compound & symmetry & system & functional & remark & binding energy E$_b$ (positive values indicate an attractive interaction) [eV] \\
\hline
copper (Cu) & #225 & substitutional-interstitial Mn-H pair (Mn on the Cu site), separated by 4.01 Å, 1 host atom adjacent to both, 6 Cu around H, 108-site supercell & DFT-r2SCAN & not checked against measurements & 0.008 \\